We ran r2SCAN on Au₂InSn₂Si₃ (P6₃/mmc, no. 194) and found that its E_f is 0.18 eV/atom.
When the (210) surface plane of NbMnSi (Pnma, no. 62) is calculated with r2SCAN, the surface formation energy is 2.19 J m-2.
When MoB2O6 (Pmn21) is calculated with r2SCAN, the K_0 is 28 GPa.
We ran r2SCAN+rVV10 on Co2Te3 (R-3) and found that its E_f is -0.14 eV/atom.
When Na3TbHfO5 (P2/c) is calculated with r2SCAN, the E_f is -2.91 eV/atom.
When AgCu₂AsO₄ (C2/c, no. 15) is calculated with r2SCAN+rVV10, the total magnetic moment per atom is 0.00 Bohr magnetons per atom.
When Cu₄FeS₄ (I4̄2m, no. 121) is calculated with r2SCAN, the total magnetic moment per atom is 0.44 Bohr magnetons per atom.
We ran r2SCAN+rVV10 on Y₄As₂Se₃ (Cmcm, no. 63) and found that its atomic volume is 25.6 Å³ per atom.
When Mg3MnRu3Sb3O20 (Cmm2) is calculated with r2SCAN, the ρ is 5.77 g/cm³, the energy relative to competing phases is 28 meV per atom and the energy of cohesion is 4.80 eV/atom.
We ran HSE06+D3 on BCNF₄ (Pnma, no. 62) and found that its E_f is -1.76 eV/atom.
We ran r2SCAN on Al₃BC₃ (Pnma, no. 62) and found that its K_0 is 159 GPa. Experiment gives Al3BC3 (phase not stated) a bulk modulus of 123 GPa (ceramic).
We ran r2SCAN on NaFe₃Ni₄Sb₄ (P4̄3m, no. 215) and found that its total magnetic moment per atom is 1.04 Bohr magnetons per atom.